Simulation summary

formula, case, theory, remark, E(+1/0) − E_V in terms of the 4H-SiC valence band edge [eV]
N on C's site near the interface of nitrided SiO2 on the polar faces of 4H-SiC, "1.4 Å into the 4H-SiC from interface 1, the Si face, (0001), of 4H-SiC against nitrided SiO2", HISS, one site in one model; one charge is only metastable; the same calculation in HSE06 missed its lab check, 3.76